At the DFT-PBEsol level, Cu6Ga2Al (P-62m) shows a modulus of rigidity of 51 GPa and a Young's modulus of 136 GPa.

At the the RPA on parting layers (on PBEsol's orbitals, with r2SCAN+rVV10's spacing and relaxation) level, orthorhombic PbS (Cmcm, No. 63) shows an E_exf (RPA) of 27.4 meV/Å².

According to DFT-r2SCAN, a (101)-oriented scheelite-type BaWO4 surface (I41/a, No. 88) has a surface formation energy of 0.6 J/m2.

According to r2SCAN+rVV10, monoclinic Ba2H3(OH) (P21/m, No. 11) has a density of 4.45 g cm⁻³, a signed distance to the hull of all other phases (positive above) of 5 meV per atom and a cohesive energy of the solid of 3.52 eV per atom.

According to r2SCAN+rVV10, cubic K2CdTe (Fm-3m, No. 225) has a magnetization M of 0.0 μB per atom.

At the DFT-r2SCAN level, monoclinic LuV6S8 (P2/m, No. 10) (anion: S) shows an energy change on hydrolysis to give H2S of -1.03 eV per H₂O.

At the r2SCAN+U level, monoclinic Ag2MoO5 (C2/c, No. 15) shows a ΔHf of -1.0 eV per atom.

At the B3LYP level, triclinic Bi2Si2O7 (P-1, No. 2) (no spin) shows a mean atomic volume of 14 A^3/atom.

At the DFT-r2SCAN level, tetragonal Mn2Ir3Ga (P4/mmm, No. 123) shows a computed energy gap of 0.0 eV.

At the DFT-HSE06 level, hexagonal NaSrP (P-62m, No. 189) shows a computed energy gap of 2.0 eV.

At the G0W0 from r2SCAN level, rhombohedral ordered GeTe0.5Se0.5 (R-3m, No. 166) shows a computed fundamental band gap from G₀W₀ of 0.47 eV.

At the DFT-r2SCAN level, hexagonal Hf3TaWSi3N (P6322, No. 182) shows a density of 12.28 g cm⁻³, a signed distance to the hull of all other phases (positive above) of -11 meV per atom, a cohesive energy of the solid of 6.98 eV per atom and a total DOS at the Fermi energy of 0.59 per eV per atom.